At the rev-vdW-DF2 level, the band of the antisymmetric deformation of CH3 bonded to Si (2 modes per cell) at the reacting site before the step Cl* + SiMe3* → SiMe3Cl (earlier: SiMe3Cl dissociates at its bond to Cl) on bare molybdenum (110) substrate (1.1 nm² surface cell) (remark: not checked against measurements) shows a per-cell infrared absorption intensity for light polarized normal to the surface of 0.6 km/mol.
According to DFT-HSE06, Pt at the Si site with added H near the interface of a HfO<sub>2</sub>/SiO<sub>2</sub> bilayer on Si<sub>0.75</sub>Ge<sub>0.25</sub>(001) strained to match Si (distance into Si<sub>0.75</sub>Ge<sub>0.25</sub> from interface 1: 3.1 Å (upper (001) face of Si<sub>0.75</sub>Ge<sub>0.25</sub>, SiO<sub>2</sub> overlayer)) (remark: one site in one model; shallow levels aren't counted) has a stable charge state q at E<sub>F</sub> = E<sub>V</sub> (Si<sub>0.75</sub>Ge<sub>0.25</sub>) of 0.00 e and a stable charge state for the Fermi level at the Si<sub>0.75</sub>Ge<sub>0.25</sub> conduction band minimum of -1 e.
According to r2SCAN+rVV10//rev-vdW-DF2, H<sub>2</sub> on acac-precovered Ru(10-15) (2.4 acac/nm²) (1.69 nm² cell, acac: acetylacetonate) (remark: the same calculation in rev-vdW-DF2 missed its lab check on clean surfaces; it may split as it lands; the clean surface's cell may differ in width) has an E<sub>ads</sub> − E<sub>ads</sub>(clean surface), positive if weaker of 0.03 eV.
According to r2SCAN on r2SCAN+rVV10 geometries, a surface O atom (bonded to 3 Zr, and to Cl of the adsorbate; 0.9 Å below the adsorbate-free surface's top heavy atom) beside intact adsorbed ClF3 on hydroxylated monoclinic ZrO<sub>2</sub>(-111) surface (4.5 bridging OH/nm²) (adsorbate coverage of 0.75 per nm²) (remark: at best metastable, as a reacted form is lower) has a Q<sub>Bader</sub> of O (ground state) of -1.09 e and a Bader charge on O in the core-hole state, including the charge of the hole of -0.72 e.
At the LAK on r2SCAN geometries level, a Zn atom (bonded to 4 O at 1.90 to 2.03 Å) in a-InGaZnO (In:Ga:Zn = 10:1:1) (non-defective cell, melt-quench realization 7) (remark: such values missed their lab check; a learned potential made the glass) shows a ⁶⁷Zn quadrupole coupling constant (C_Q) of 14.0 MHz.
At the optB88-vdW//rev-vdW-DF2 level, the dissociation of adsorbed SiBrI into adsorbed SiI and Br on Mo/Si-terminated tetragonal MoSi<sub>2</sub>(110) (remark: not checked against measurements) shows a reaction energy with each species adsorbed separately of -0.16 eV.
According to ωB97M-V//ωB97X-D3(BJ), the gas-phase ion-pair formation e⁻ + SnMe3(NMe2) → SnMe3⁻ + NMe2⁺ (rearranged) + e⁻ (remark: not checked against measurements) has a thermochemical threshold at 0 K of 6.91 eV.
At the DFT-r2SCAN level, an O atom (bonded to 2 In and 1 Ga; 2.79 Å from the defect) at an O vacancy holding one H (charge +1; as H on metal; the missing O was bonded to 4 In; nearest metals In at 2.1 Å, In at 2.1 Å, In at 2.4 Å, In at 2.5 Å and Ga at 3.4 Å) in amorphous indium gallium oxide with an atomic In:Ga ratio of 2:1 (remark: not checked against measurements; a learned potential made the glass; without the cell's charged background, about 0.2 eV higher per unit of positive charge; with the core hole its sign may differ) shows an initial-state ΔBE(O 1s) vs. the O mean in the defect-free film of -0.22 eV and a ΔE<sub>B</sub>(O 1s, initial state) with respect to the same site in the defect-free cell of 0.27 eV.
At the DFT-r2SCAN level, an O atom (bonded to 1 Ga and 3 Zn; 3.21 Å from the defect) at an O vacancy holding one H (charge +1; as H on metal; the missing O was bonded to 1 Ga and 2 Zn; nearest metals Ga at 1.7 Å, Zn at 1.9 Å, Zn at 3.3 Å, Zn at 3.3 Å and Ga at 3.3 Å) in amorphous gallium zinc oxide with an atomic Ga:Zn ratio of 1:2 (remark: not checked against measurements; a learned potential made the glass; without the cell's charged background, about 0.2 eV higher per unit of positive charge; with the core hole its sign may differ) shows an initial-state ΔBE(O 1s) vs. the O mean in the defect-free film of 0.60 eV and a ΔE<sub>B</sub>(O 1s, initial state) with respect to the same site in the defect-free cell of 0.12 eV.
At the r2SCAN+rVV10 level, the etch step (*Ge)GeH2(OH) → *GeH + GeH(OH)(g) (GeH(OH) leaving) on Ge(111) surface with each topmost Ge atom bonded to one H atom (cell area 1.25 nm²) (remark: this method missed its lab check on barriers) shows an E<sub>a</sub> of 1.62 eV and a maximum energy increase from any state to any later state along the reaction path, counting desorption of 1.66 eV.
At the r2SCAN molecular dynamics level, the recoil ejection of HfCl2 from the surface of Cl-modified hydroxylated m-HfO<sub>2</sub>(-111) (2.3 terminal + 2.3 bridging OH/nm², 3.1 OH/nm² replaced by Cl) (HfCl<sub>2</sub> (bridging ligands included) given a 18.42 eV kick normal to and out of the surface, 5 Hf-O and 3 Cl-Hf bonds to the surface, Hf lying 1.83 Å below the top atom, 1.31 nm² lateral cell, 0 K, one MD run, desorbing fragment = kicked atoms with retained ligands, minus any fragments that broke loose) shows a height of the departing fragment above its starting position at 152.8 fs of 3.51 Å, a height of the departing fragment above its starting position at 203.8 fs of 4.00 Å and a height of the departing fragment above its starting position at 268.3 fs of 4.51 Å.
According to r2SCAN+rVV10, Cl at the coincidence interface of Ru(0001) with two sheets of graphene (one solute atom per 0.82 nm², matched at 13:16 surface cells, rotated by 13.9°, graphene strained by -1% and -1%) (remark: the same calculation in r2SCAN missed its lab check; an idealized interface, with no sites tried inside the graphene) has a change in ideal cleavage energy per impurity atom with the impurity staying on graphene (Rice–Wang, negative if weakening) of -0.18 eV and a change in the ideal work of separation per unit area, solute on the graphene side of the fracture of -0.04 J/m2.
At the optB88-vdW//rev-vdW-DF2 level, HF adsorbed on Ru/Si-terminated CsCl-type RuSi(110) precovered with 14.4 F per nm² (0.97 nm² cell) (remark: the same calculation in rev-vdW-DF2 missed its lab check on clean surfaces; the surface itself rearranges; the layer rearranges into a lower form than its reference; an adsorbed state may be short-lived; the layer has a lower arrangement that the search missed; the search may have missed a lower arrangement of the layer; may include a further rebuilding of the surface; the layer is metastable; it binds differently on the clean surface) shows an E<sub>ads</sub> − E<sub>ads</sub>(clean surface), positive if weaker of -0.13 eV.
According to LAK on r2SCAN geometries, an O atom (bonded to 3 In and 1 Ga; 3.85 Å from the defect) at an O vacancy holding two H (charge 0; as two H on metals; the missing O was bonded to 2 In and 2 Ga; nearest metals Ga at 2.2 Å, Ga at 2.2 Å, In at 2.3 Å, In at 2.8 Å and In at 3.4 Å) in amorphous indium gallium oxide with an atomic In:Ga ratio of 1:1 (remark: such values missed their lab check; a learned potential made the glass) has a C_Q (e²qQ/h) of ¹⁷O of 2.37 MHz.
According to DFT-r2SCAN, Ga on Ti's site in TiSi2 (Cmcm) (rich limits set by the pure elements or spontaneous vacancies, ignoring other compounds) (remark: not checked against measurements) has a Ga impurity formation energy in the Ti-rich limit, referenced to bulk Ga of 4.72 eV and a Ga impurity formation energy in the Si-rich limit, referenced to bulk Ga of 3.30 eV.
At the r2SCAN+rVV10 level, the Rh<sub>Hf</sub> defect in 1T-HfS<sub>2</sub> shows a distance between Rh and its nearest neighbor S in the -1 charge state of 2.45 Å and an off-centre displacement of the Rh atom at charge -1 of 0.00 Å.
According to a mean-field microkinetic model on RPBE//rev-vdW-DF2 (worse than guessing on published processes), CoH(PF<sub>3</sub>)<sub>4</sub>/SiHCl<sub>3</sub>/H<sub>2</sub> thermal ALD of CoSi<sub>2</sub> (dosed in that order) on Si-terminated CoSi<sub>2</sub>(111) (doses: 10 Pa for 2 s then 100 Pa for 10 s then 100 Pa for 10 s, with 5 s purges) (remark: this model missed its lab check; growth from the precursor alone may be false; some by-products' volatility is assumed; no growth of CoSi2; that may be false, as this functional puts deposition too far uphill) has a net Co deposition per ALD cycle at 400 °C of 0.00 atoms/nm² and a net Si deposition per ALD cycle at 400 °C of 0.00 atoms/nm².
At the PBEsol (partly with r2SCAN force constants) + T-matrix and Boltzmann transport level, the Fe<sub>i</sub> defect in corundum (Al<sub>2</sub>O<sub>3</sub>) (q = +1, S = 3/2, n<sub>def</sub> = 1×10²⁰ cm⁻³, without phonon–carrier scattering, orientational average) (remark: the same calculation in r2SCAN missed its lab check on dopants that give free carriers; the defect's scattering is probably a little low; leaves out scattering by the defect's spin or reorientation; sensitive to a small gap between the defect's levels) shows a κ<sub>L</sub> at 200 K of 41.5 W/m·K, a κ<sub>L</sub> at 400 K of 19.7 W/m·K and a κ<sub>L</sub> at 600 K of 13.6 W/m·K.
At the PBEsol on r2SCAN+rVV10 geometries level, RP Ba<sub>3</sub>Hf<sub>2</sub>O<sub>7</sub> ((001) film at -2% biaxial strain, space group Ccce, the ideal Ruddlesden-Popper cell's axes a ≤ b) (remark: this method missed its lab check; its symmetry isn't settled) shows an ε<sub>∞</sub> along a of 4.56, an ε<sub>∞</sub> along b of 4.56 and an ε<sub>∞</sub> along c of 4.56.
According to r2SCAN+rVV10, the reaction Ta-N + H2S → Ta-SH + H-N of one molecule with one Ta-N bond in Ta<sub>3</sub>N<sub>5</sub> in the amorphous state (at one 1.94 Å bond picked for a low product, with the attacked Ta bonded to 5 N, and the leaving N to 3 Ta at angles of 100° and 102° to the bond, before the molecule comes) (remark: a learned potential made the glass) has a partial charge of the attacked tantalum from Bader analysis of 2.56 e and a net atomic charge of the leaving N from Bader analysis of -1.41 e.
At the DFT-r2SCAN level, the N dopant at the O site of amorphous In-Zn-O with cation ratio In:Zn = 1:2 (O site, original bond lengths Zn–O 1.94 Å, In–O 2.17 Å, In–O 2.17 Å, Zn–O 2.32 Å) (remark: a learned potential made the glass; not checked against measurements, and a related check on crystals missed; one site in one model; includes a lasting rearrangement of the glass) shows a (+1/-1) thermodynamic transition level above the valence band edge of 0.54 eV.
According to collision-limit rate theory on CCSD(T)//ωB97X-D3(BJ), the metathesis reaction HfH<sub>2</sub>I<sub>2</sub> + AlH<sub>3</sub> → HfH<sub>3</sub>I + AlH<sub>2</sub>I in the gas phase (remark: not checked against measurements; no saddle was found, and the real rate may be far lower; the pair may be trapped as a complex) has a log10 of an upper limit on the rate constant (cm³ molecule⁻¹ s⁻¹) at 100 °C in the high-pressure limit of -17.0, a log10 of an upper limit on the rate constant (cm³ molecule⁻¹ s⁻¹) at 200 °C in the high-pressure limit of -15.2, a log10 of an upper limit on the rate constant (cm³ molecule⁻¹ s⁻¹) at 300 °C in the high-pressure limit of -14.0 and a log10 of an upper limit on the rate constant (cm³ molecule⁻¹ s⁻¹) at 400 °C in the high-pressure limit of -13.1.
According to LAK with a full core hole on r2SCAN geometries, an O atom (neighbours Ga at 1.82 Å (which has 4 O), Ga at 1.88 Å (5 O), Zn at 2.06 Å (5 O)) in amorphous In-Ga-Zn oxide (In:Ga:Zn = 1:4:1) (defect-free, quenched sample 8, 1 eV broadening, energy scale calibrated to ZnO's measured peak) (remark: such values missed their lab check; a learned potential made the glass) has an E<sub>onset</sub> (O K-edge, σ = 0.25 Mb) of 532.21 eV, an intensity-weighted mean energy of the O K-edge absorption (528–548 eV) of 538.78 eV, a location of the 1st of 2 maxima in the O K-edge absorption cross-section of 535.0 eV and an energy of the 2nd of 2 maxima in the oxygen K-edge X-ray absorption spectrum of 538.1 eV.
According to optB88-vdW on rev-vdW-DF2 geometries, an ordered monolayer of the alkyne C12H5F17 (R-C≡CH → RCC* + ½ H2, R = 1H,1H,2H,2H-perfluorodecyl) on adsorbate-free Rh(111) surface (grafting density 2.3 molecules/nm², 1 per simulation cell) (remark: this kind of calculation missed its lab check; such changes were mostly too negative; noisy by about 0.05 eV) has a ΔWF upon coating of -0.02 eV.
According to binary-encounter-Bethe (BEB) theory on G0W0 levels//ωB97X-D3(BJ), gaseous ZnEt2(AsH3) (name: (arsine)diethylzinc) (remark: not checked against measurements) has a ⟨σ<sub>ion</sub> v⟩ for Maxwellian electrons at kT_e = 2 eV of 6.8e-16 m³/s, a ⟨σ<sub>ion</sub> v⟩ for Maxwellian electrons at kT_e = 3 eV of 5e-15 m³/s, a ⟨σ<sub>ion</sub> v⟩ for Maxwellian electrons at kT_e = 5 eV of 3.1e-14 m³/s and a ⟨σ<sub>ion</sub> v⟩ for Maxwellian electrons at kT_e = 10 eV of 1.5e-13 m³/s.
According to DFT-r2SCAN, an O atom (bonded to 2 In and 1 Ga; 3.82 Å from the defect) at interstitial H (charge -1; as H on metal; nearest metals Zn at 1.6 Å, In at 1.9 Å, In at 3.0 Å, In at 3.4 Å and In at 3.5 Å) in a-InGaZnO (In:Ga:Zn = 3:1:1) (remark: not checked against measurements; a learned potential made the glass; usually not the lowest form at this charge; without the cell's charged background, about 0.2 eV higher per unit of positive charge; with the core hole its sign may differ) has an initial-state ΔBE(O 1s) vs. the O mean in the defect-free film of -0.25 eV and a ΔE<sub>B</sub>(O 1s, initial state) with respect to the same site in the defect-free cell of -0.23 eV.
According to HSE06 on r2SCAN geometries, a Ga atom (bonded to 5 O; to 4 O without the defect; 3.69 Å from the defect) at interstitial H (charge -1; as a hydroxyl; nearest metals Zn at 2.3 Å, In at 2.5 Å, Zn at 2.6 Å, In at 2.8 Å and In at 2.8 Å) in amorphous In-Ga-Zn oxide (In:Ga:Zn = 2:1:3) (remark: such values missed their lab check; a learned potential made the glass; it may ionize in a larger cell; metals trap two of the electrons, and in HSE06 such forms are almost never as stable as charge +1) has a gallium-71 quadrupolar coupling C_Q of 14.2 MHz.
According to r2SCAN+rVV10, perovskite PbTiO3 ((110) film at +2% biaxial strain, space group P1, pseudocubic axes a ≤ b) (remark: this method missed its lab check; the cell is polar, so this may be a frozen ferroelectric's response; r2SCAN+rVV10 missed a lab check of how strain shifts anatase's soft mode) has a frequency of the soft mode polarized along a of 85 cm^-1, a soft-mode frequency (E ∥ b) of 63 cm^-1, an ω<sub>soft</sub> (E ∥ c) of 63 cm^-1, a soft-mode share of the a-axis lattice permittivity of 0.59, a relative weight of the soft mode in the phonon part of the permittivity (E ∥ b) of 0.59 and a fraction of the c-axis ionic permittivity due to the soft mode of 0.85.
At the RPBE + harmonic transition-state theory on rescaled r2SCAN geometries and vibrations level, interstitial F (F<sub>i</sub>) diffusion in Ta<sub>4</sub>N<sub>5</sub> (I4/m, No. 87) (F kicks out N and occupies its site en route, parallel to [001], the direction of fastest transport, in 1 bar F<sub>2</sub>, dilute-solution approximation, ignoring compound precipitation) (remark: not checked against measurements; one hop wasn't confirmed by a DFT saddle, so a barrier may be higher) shows a log10 permeability in atoms/(m·s) at 100 °C of -27.1, a log10 permeability in atoms/(m·s) at 400 °C of -6.9 and a log10 permeability in atoms/(m·s) at 800 °C of 2.6.
According to r2SCAN+rVV10, a surface Zn atom (bonded to 3 O, and to Br of the adsorbate; 1.1 Å below the adsorbate-free surface's top heavy atom; one of 2 alike) beside the adsorbed product of the step O-H* + SnBr4 → O-SnBr3* + HBr on hydroxylated (0001) slab of wurtzite ZnO (bridging OH: 5.6 nm⁻²) (adsorbate coverage of 0.92 per nm²) (remark: the slab has an unscreened polarization field; the product may have lower forms) has a smallest bonded Zn–O distance of 1.98 Å, a longest Zn–O bond length of 2.06 Å and a Zn–Br bond length to the adsorbate of 2.64 Å.
According to HSE06 on r2SCAN geometries, an O atom (bonded to 3 In and 1 Zn; 3.65 Å from the defect) at interstitial H (charge -1; as a hydroxyl; nearest metals In at 2.4 Å, In at 2.7 Å, In at 2.8 Å, In at 2.8 Å and Zn at 3.2 Å) in amorphous indium zinc oxide with an atomic In:Zn ratio of 5:1 (remark: such values missed their lab check; a learned potential made the glass; it may ionize in a larger cell; metals trap two of the electrons, and in HSE06 such forms are almost never as stable as charge +1; includes a lasting rearrangement of the glass) has a C_Q (e²qQ/h) of ¹⁷O of 1.60 MHz.
According to rev-vdW-DF2, lone cesium atom on a free-standing one-layer 1H-NbS<sub>2</sub> membrane with one vacant S column (two S atoms missing) (at the top of the penetration barrier) has an absolute out-of-plane displacement from the sheet mid-plane of 0.06 Å, an electrons lost by Cs according to Bader charge analysis of 0.65 e, a local magnetic moment on the Cs atom from Hirshfeld partitioning of 0.00 μ_B, a net magnetic moment (spin) of 0.0 μ_B, a shortest Cs-Nb distance of 2.91 Å and a shortest Cs-S distance of 3.13 Å.